DFT results

We ran DFT-PBE on orthorhombic HfGe2NbO8 in No. 21 and found that its mass per unit volume is 5.861 g/cm3, its average nearest-neighbor distance is 1.983 angstrom, its a-axis lattice constant is 5.498 angstrom, its b is 10.21 angstrom, its lattice parameter c is 5.498 angstrom and its mean distance between the niobium site and the 6 closest atoms is 2.002 angstrom.
When rhombohedral HfMoC2 in No. 166 is calculated with DFT-r2SCAN, the mass per unit volume is 11.00 g/cm3, the average nearest-neighbor distance is 2.227 angstrom, the a-axis lattice constant is 3.165 angstrom, the lattice parameter c is 15.58 angstrom and the mean distance between the molybdenum site and the 6 closest atoms is 2.213 angstrom.
We ran DFT-PBE on Au3PdSn4 in P2/m and found that its mass per unit volume is 10.59 g/cm3, its average nearest-neighbor distance is 2.821 angstrom, its a-axis lattice constant is 5.697 angstrom, its b is 4.317 angstrom, its lattice parameter c is 7.473 angstrom and its β (conventional cell) is 90.37 degrees.
We ran DFT-r2SCAN on tetragonal TiTaC2 in No. 123 and found that its mass per unit volume is 9.814 g/cm3, its average nearest-neighbor distance is 2.201 angstrom, its a-axis lattice constant is 3.118 angstrom, its lattice parameter c is 4.402 angstrom and its mean distance between the titanium site and the 6 closest atoms is 2.203 angstrom.